First-principles data

[rev-vdW-DF2] TiCp(NH)Cl3 adsorbed on N/Ti-terminated TiN(100): net Bader charge on the adsorbate = -1.33 e, work function change on adsorption (one adsorbate per 1.34 nm²) = 0.43 eV, highest harmonic wavenumber of the adsorbate = 3403 cm-1
[r2SCAN+rVV10] Hf(OMe)4 adsorbed on α-cristobalite SiO2(101) with 2.4 OSiMe3 and 2.4 OH per nm², coverage 0.61 per nm², intact (remark: one of several forms of this termination): net Bader charge on the adsorbate = 0.02 e, vacuum level shift on adsorption = -0.19 eV